Crystal & Symmetry & System & Theory & Result \\
\hline
Mg2Ni2Sn & C2/c & - & r²SCAN & spectral width of the indefinite-permittivity range 0.00 eV; interband ε$_2$ averaged over 800–2500 nm 37 \\
Ni4Ir2GaSi & P-4m2 & - & r²SCAN & CIELAB lightness L* 82; CIE a* 0.00; CIELAB b* 2; C* value in CIELAB color space 2 \\
tetragonal YRhGaAl$_4$ & P4/mmm & - & r²SCAN & maximum ρλ over the transport axes 27.2 ×10⁻¹⁶ Ω m² \\
CsPdTe & C2/m & - & r²SCAN+rVV10 & real part of the dielectric function at 633 nm 3.5; imaginary part of the dielectric constant at a wavelength of 633 nm 2.1 \\
orthorhombic Nb$_2$Pd$_8$Ga & Immm & - & r²SCAN & maximum ρλ over the transport axes 72.4 ×10⁻¹⁶ Ω m² \\
monoclinic Ca$_2$LaTaO$_6$ & Pc & - & r²SCAN & abs(C$_Q$) for Ta 553 MHz; Ta NQR frequency ν$_{NQR}$ (highest line) 110 MHz \\
Fe2NiAuN & P4/mmm & - & r²SCAN & average Bader charge of Fe 0.93 e; average Bader charge of Ni 0.43 e; average Bader charge of Au -0.87 e; average Bader charge of N -1.43 e \\
triclinic C$_{18}$H$_{12}$N$_4$O$_4$ & P$\bar{1}$ & - & r²SCAN with spin–orbit coupling & electronic band gap at the r2SCAN+SOC level 3.28 eV \\
monoclinic C$_5$H$_5$CuN$_3$O$_6$ & C2/c & - & r²SCAN+rVV10 & average Bader charge of Cu 1.21 e; average Bader charge of C 0.83 e; average Bader charge of O -0.89 e; average Bader charge of N -0.57 e; average Bader charge of H 0.35 e \\
rhombohedral Zr$_2$MnZn$_3$ & R$\bar{3}$m & - & r²SCAN & zirconium 4d occupation number per atom 3.5; Zr 4d-band center vs. E$_F$ (occupied states) -1.45 eV; manganese 3d occupation number per atom 5.6; Mn 3d-band center vs. E$_F$ (occupied states) -2.87 eV; zinc 3d occupation number per atom 9.9; Zn 3d-band center vs. E$_F$ (occupied states) -7.18 eV \\
Na₃Th₂PuN₆ & C2/m, monoclinic & - & r²SCAN & formation energy -1.03 eV per atom \\
rhombohedral Ta$_2$Mn$_3$Co & R$\bar{3}$m & - & r²SCAN & Ta 5d partial density of states at the Fermi level per eV per Ta atom 0.46; Mn 3d partial density of states at the Fermi level per eV per Mn atom 0.37; Co 3d partial density of states at the Fermi level per eV per Co atom 0.29 \\
monoclinic MgAm$_2$VO$_6$ & C2/m & - & r²SCAN+U & energy above the convex hull 35 meV/atom; calculated density 9.42 g/cm³; formation energy with SOC -3.061 eV per atom \\
Ag6I5Cl & P3m1 & - & r²SCAN+rVV10 & energy above the convex hull 23 meV/atom; cohesive energy 2.61 eV per atom; calculated density 5.97 g/cm³; formation energy with SOC -0.302 eV per atom \\
tetragonal Cs$_4$H$_2$S & I$\bar{4}$2d & - & r²SCAN+rVV10 & average volume per atom 34.7 Å³/atom \\
tetragonal LaNiPdSn$_2$ & P4/nmm & - & r²SCAN & spectral width of the indefinite-permittivity range 0.00 eV; interband ε$_2$ averaged over 800–2500 nm 27 \\
HfCoPtZn & F-43m & - & r²SCAN & average volume per atom 15.1 Å³/atom \\
La4SiTe2S & P2/m & - & r²SCAN+rVV10 & electric field gradient (EFG) V$_{zz}$ at silicon nuclei 0.34 ×10²¹ V/m²; η of the EFG at Si 0.58; electric field gradient (EFG) V$_{zz}$ at sulfur nuclei -0.84 ×10²¹ V/m²; η of the EFG at S 0.17; abs(C$_Q$) for S 1.40 MHz; S NQR frequency ν$_{NQR}$ (highest line) 0.704 MHz \\
K2SnF8 & C2/m & 119Sn Mössbauer spectrum & r²SCAN & isomeric shift of Sn referred to CaSnO$_3$ or SnO$_2$ -0.25 mm/s; Mössbauer quadrupole splitting of tin -0.24 mm/s; electric field gradient (EFG) V$_{zz}$ at tin nuclei 2.71 ×10²¹ V/m²; η of the EFG at Sn 0.68 \\
tetragonal Sr$_2$Cu$_3$O$_4$I$_2$ & I4/mmm & - & r²SCAN & computed direct band gap 0.91 eV; computed band gap in the presence of spin-orbit coupling 0.06 eV \\
tetragonal Ti$_5$ZnBi$_2$ & I4/mcm & - & r²SCAN & average Bader charge of Ti 0.92 e; average Bader charge of Zn -1.37 e; average Bader charge of Bi -1.61 e \\
trigonal Ni$_3$Zn$_2$Al & P$\bar{3}$m1 & - & r²SCAN & Ni–Al nearest-neighbor distance 2.46 angstrom; Ni–Zn nearest-neighbor distance 2.46 angstrom \\
cubic Cs$_2$AgSbBr$_6$ & - & - & r²SCAN+rVV10 & energy above the convex hull 0.0 meV/atom; cohesive energy 2.88 eV per atom; calculated density 4.69 g/cm³; formation energy with SOC -1.236 eV per atom \\
rhombohedral MnHfF$_6$ & R$\bar{3}$ & - & HSE06 & computed band gap E$_g$ 6.23 eV \\